Task: estimate the DD-PBE0 on HSE06 geometries result for Ge<sub>La</sub>-O<sub>i</sub> in hexagonal La<sub>2</sub>O<sub>3</sub> (charge 0, spin 1/2, about C1 symmetry, nucleus: La with 7 O at 2.36 to 2.72 Å, 2.49 Å from the atom with the most spin) (remark: this charge is never the stable one).
Answer: Voronoi spin population of the atom 0.017 electrons